According to r²SCAN+rVV10, Ag2HgGeTe2S2 (C2) has an Ag 4d PDOS per atom integrated over occupied states of 9.8, an occupied Ag 4d band center relative to the valence band maximum of -3.69 eV, a Hg 5d PDOS per atom integrated over occupied states of 10, an occupied Hg 5d band center relative to the valence band maximum of -6.98 eV, a Ge 4s PDOS per atom integrated over occupied states of 1.3 and an occupied Ge 4s band center relative to the valence band maximum of -10.02 eV.
According to r²SCAN+rVV10, C21H30CuF6Sb (R3) has an electric field gradient Vzz at Cu of 4.53 ×10²¹ V/m², an electric field gradient asymmetry η at the copper nucleus of 0.00, a Cu NQCC (absolute value) of 24.1 MHz, a highest Cu NQR frequency of 12.1 MHz, an electric field gradient Vzz at Sb of -0.44 ×10²¹ V/m² and an electric field gradient asymmetry η at the antimony nucleus of 0.00.
According to r²SCAN shifted to the HSE06 gap, Cd2(SeO4)(OH)2 (C2/c) has an index of refraction at 8° to the a-axis for a wavelength of 589 nm of 1.77, a n (E ∥ b, λ = 589 nm) of 1.78 and an index of refraction at 589 nm almost perpendicular to the ab-plane of 1.79.
At the r²SCAN+rVV10 level, AgC4NH3I (P-1) shows a C24 of 1.4 GPa, a C25 of 0.3 GPa, a C26 of -0.4 GPa, a C34 of -4.0 GPa, a C35 of -3.5 GPa and a C36 of -2.4 GPa.